First-principles data

At the LAK on r²SCAN geometries level, an H atom (neighbours Ga at 1.71 Å (which has 2 O), Ga at 1.77 Å (3 O); nearest O at 2.70 and 2.72 Å) at an O vacancy holding one H (charge 0; as H on metal; the missing O was bonded to 2 Ga and 1 Zn; nearest metals Ga at 1.7 Å, Ga at 1.8 Å, Zn at 3.1 Å, Zn at 3.4 Å and In at 3.8 Å) in amorphous InGaZnO4 of low density (5.24 g/cm³) (remark: a learned potential made the glass; this form is never the stable one in HSE06) shows a s-projected atomic spin population (PAW sphere) of 0.024 electrons.